{"compound": "BaPd4Ag2", "space_group": "I4/mmm", "method": "DFT-r2SCAN", "unscreened plasma energy of free electrons [eV]": 3.51, "least unscreened plasma energy over polarisations [eV]": 3.33, "sunlight absorbed by an opaque piece [%]": 47, "daylight through a 10 nm film [%]": 34, "width of hyperbolic range [eV]": 0.00, "mean interband ε2 from 800 to 2500 nm": 28}
{"compound": "CuNi(SO4)2", "space_group": "P21/c", "method": "DFT-HSE06", "calculated band gap [eV]": 3.88}
{"compound": "Fe2Co5Pt5", "space_group": "C2/m", "method": "DFT-r2SCAN", "plasma frequency [eV]": 5.25, "rms Fermi velocity [×10⁵ m/s]": 4.63, "resistivity times mean free path [×10⁻¹⁶ Ω m²]": 11.3, "lowest plasma frequency [eV]": 4.63, "highest plasma frequency [eV]": 6.11, "resistivity times mean free path along best axis [×10⁻¹⁶ Ω m²]": 6.97}
{"compound": "Na3BeO3", "space_group": "P21/c", "method": "DFT-r2SCAN", "formation energy [eV per atom]": -1.77}
{"compound": "LiUTiSe4", "space_group": "Imma", "method": "DFT-HSE06", "calculated band gap [eV]": 1.12}
{"compound": "Y3CrGa3Ge2", "space_group": "P-62m", "method": "DFT-r2SCAN", "formation energy [eV per atom]": -0.68}
{"compound": "K5TlF6", "space_group": "C2/m", "method": "r²SCAN shifted to the HSE06 gap + SOC", "refractive index at long wavelengths": 1.53, "electronic permittivity": 2.33, "refractive index at 589 nm": 1.55, "birefringence at long wavelengths": 0.000, "birefringence at 589 nm": 0.001, "Abbe number": 40}
{"compound": "Ni5GeAs", "space_group": "P4/mmm", "method": "DFT-r2SCAN", "nearest neighbours (Ni–As) [Å]": 2.33, "nearest neighbours (Ni–Ge) [Å]": 2.49, "nearest neighbours (Ni–Ni) [Å]": 2.49}